{"compound": "CsIr3Te8", "space_group": "Cm", "system": "no spin", "method": "DFT-r2SCAN", "atomic volume [Å3/atom]": 31.9}
{"compound": "Ni7LuO12", "space_group": "#204", "method": "DFT-r2SCAN", "largest atomic magnetic moment [Bohr magnetons]": 0.92, "saturation magnetic polarisation Js [T]": 0.45, "spin polarization ratio at the Fermi energy (absolute value) [%]": 53, "FM stabilisation energy against the most favourable competing order [meV per magnetic atom]": 5}